Simulation summary

When oxygen-vacancy–fluorine complex near the amorphous SiO₂/amorphous InGaZnO₄ interface (model no. 2) (5.7 Å from interface 2 on the amorphous SiO₂ side) is calculated with r2SCAN meta-GGA (remark: one site in one model; not checked against measurements), the energy change on passivation, atoms exchanged with F₂ molecules, Fermi level at midgap of amorphous InGaZnO₄ (negative if exothermic) is -5.10 eV and the passivation reaction energy with HF as source and 1/2 H₂ as by-product, E_F at mid-gap of amorphous InGaZnO₄ (negative if exothermic) is -2.29 eV.